Within HSE06, Cu$_\text{i}$ in diamond (C) (-2 charge state with 1 unpaired e⁻) (remark: from a small supercell, whose images affect the defect strongly) is found to have a distance between Cu and its nearest C neighbour of 1.70 Å, a spring constant for stretching between copper and the closest carbon atom of 26.7 eV/Å², a Cu–C distance (2nd to 3rd nearest C atoms) of 1.77 Å, a radial force constant k$_{r}$ between Cu and each of the 2nd to 3rd closest neighbouring C atoms of 22.6 eV/Å², a Cu–C distance (4th nearest C atom) of 1.79 Å and a k$_{stretch}$(Cu–C) for the 4th nearest C of 17.9 eV/Å².